- orthorhombic CGa2Ta4(100) surface (space group Pbam), 10.8 Å thick: PBEsol work function Φ 4.3 eV
- monoclinic S4Se4TaW3 (space group Cm), arsenic substitutional on selenium (As_{Se}) (site 4 of 4), 1 of 8 replaced: rVV10 substitution energy 1.6 eV
- rhombohedral Al4As3GaP2(11-20) surface (space group R3m), 4.0 Å thick: r2SCAN ionisation energy 6.0 eV
- stannite Cu2HgSiTe4 (space group I-42m), Re substituting for Hg, 1 in 5: PBEsol (remark: doubtful: the moment doesn't fit the electron count, so bands are partly filled on this k-mesh) net μ_spin per cell 0.559 μ_B, largest on-site spin moment 0.200 μ_B
- tetragonal Ag6AlIn (space group P4/mmm): rVV10 volume 18 Å³ per atom
- SnGe4C (space group I-4m2), (100) surface, 7.6 Å film, hydrogen-capped: HSE06 (remark: doubtful) calculated minimum direct energy gap 0.204 eV
- Co6Hf2ZrSi6 (space group C2/m): r2SCAN electronic DOS in a window of about ±0.4 eV centered on the Fermi energy 0.482 states/eV per atom
- trigonal AlN2Sc(11-20) surface (space group P3m1), 6.6 Å thick: r2SCAN ionisation energy 4.7 eV
- monoclinic S4SnTa (space group C2/m), 2D sheet, number of layers: 1: r2SCAN+D3(BJ) (remark: doubtful) work function Φ 5.6 eV
- Co5Pd (space group P-3m1): HSE06 (remark: doubtful: the run may have ended in a false, metastable or unconverged electronic or spin state) net magnetization 1.7 μB per atom
- monoclinic Cs2GeSb2 (space group C2/c), tin substitutional on germanium (Sn_{Ge}), 1 of 6 replaced: HSE06 (remark: doubtful: it includes the strain energy of another functional's geometry) substitution energy -0.2 eV
- monoclinic Cl3FH2Na2 (space group Pm): PET-MAD-S 1.6+D3(BJ) (machine-learned potential) volume 18 Å³ per atom
- orthorhombic Al4CuNi2(010) surface (space group Amm2), 4.1 Å thick: r2SCAN+rVV10 calculated band gap 0.0 eV
- trigonal Nb3V8Zr (space group P3m1), iron substitutional on vanadium (Fe_{V}) (site 2 of 4), 1 of 24 replaced: LDA electronic DOS in a window of about ±0.4 eV centered on the Fermi energy 1.130 states/eV per atom
- hexagonal MnSn2Y6(10-10) surface (space group P-62m), 20.9 Å thick: PBEsol work function Φ 3.2 eV
- cubic La3MgO (space group Pm-3m): r2SCAN+SOC electronic DOS in a window of about ±0.4 eV centered on the Fermi energy 0.821 states/eV per atom